First-principles data

[RPBE] substitutional Bi at the Σ5(210)[001] symmetric tilt grain boundary in fcc Cu, one Bi atom per 0.14 nm² of boundary, pulled along its normal at 0 K with the lateral lattice held, 30-site bicrystal 3.6 Å across at its narrowest with boundaries 12 Å apart, strain counted from the clean bicrystal's length, tension positive: normal stress at 18% strain = 7.9 GPa, normal stress at 19.5% strain = 8.5 GPa
[RPBE] the Σ5 (310)[001] symmetric tilt grain boundary in fcc Ag, pulled along its normal at 0 K with the lateral lattice held, 40-site bicrystal 4.1 Å across at its narrowest with boundaries 13 Å apart, 450 eV cutoff, strain counted from the clean bicrystal's length, tension positive: normal stress at 0% strain = 0.4 GPa, normal stress at 3% strain = 2.4 GPa, normal stress at 6% strain = 3.9 GPa, normal stress at 9% strain = 5.4 GPa, normal stress at 12% strain = 6.0 GPa, normal stress at 12.75% strain = 6.0 GPa
[RPBE] interstitial C at the Σ9 (114)[1-10] symmetric tilt grain boundary in bcc W, one C atom per 0.21 nm² of boundary, pulled along its normal at 0 K with the lateral lattice held, 34-site bicrystal 4.5 Å across at its narrowest with boundaries 13 Å apart, strain counted from the clean bicrystal's length, tension positive: normal stress at 0% strain = -3.1 GPa, normal stress at 3% strain = 9.6 GPa, normal stress at 6% strain = 19.8 GPa, normal stress at 9% strain = 27.7 GPa, normal stress at 12% strain = 33.3 GPa, normal stress at 15% strain = 37.1 GPa
[DFT (PBEsol)] the Σ3 (112)[1-10] symmetric tilt grain boundary in bcc Mo, pulled along its normal at 0 K with the lateral lattice held, 20-site bicrystal 2.7 Å across at its narrowest with boundaries 13 Å apart, 450 eV cutoff, strain counted from the clean bicrystal's length, tension positive (remark: not fully relaxed): normal stress at 23.25% strain = 28.5 GPa, normal stress at 24% strain = 23.7 GPa
[DFT (PBEsol)] a perfect crystal of fcc Ir, pulled normal to (111) at 0 K with the lateral lattice held and no shear, in its smallest cell, which allows no slip, tension positive: normal stress at 0% strain = 0.3 GPa, normal stress at 3% strain = 20.0 GPa, normal stress at 6% strain = 34.6 GPa, normal stress at 9% strain = 45.0 GPa, normal stress at 12% strain = 51.8 GPa, normal stress at 15% strain = 55.3 GPa
[RPBE] substitutional Pb at the Σ5(210)[001] symmetric tilt grain boundary in fcc Al, one Pb atom per 0.18 nm² of boundary, pulled along its normal at 0 K with the lateral lattice held, 32-site bicrystal 4.0 Å across at its narrowest with boundaries 15 Å apart, strain counted from the clean bicrystal's length, tension positive (remark: not fully relaxed): normal stress at 17.25% strain = 2.9 GPa, normal stress at 18% strain = 2.5 GPa
[r2SCAN meta-GGA] Σ3 (111)[1-10] symmetric tilt grain boundary in fcc Rh, pulled along its normal at 0 K with the lateral lattice held, 12-site bicrystal 2.7 Å across at its narrowest with boundaries 13 Å apart, 450 eV cutoff, strain counted from the clean bicrystal's length, tension positive: normal stress at 0% strain = 0.1 GPa, normal stress at 3% strain = 14.0 GPa, normal stress at 6% strain = 24.2 GPa, normal stress at 9% strain = 31.4 GPa, normal stress at 12% strain = 36.2 GPa, normal stress at 13.5% strain = 37.8 GPa
[DFT (PBEsol)] Σ3 (111)[1-10] symmetric tilt grain boundary in CsCl-type NiAl, pulled along its normal at 0 K with the lateral lattice held, 32-site bicrystal 4.0 Å across at its narrowest with boundaries 14 Å apart, 450 eV cutoff, strain counted from the clean bicrystal's length, tension positive (remark: not fully relaxed): normal stress at 20.25% strain = 17.0 GPa, normal stress at 21% strain = 16.0 GPa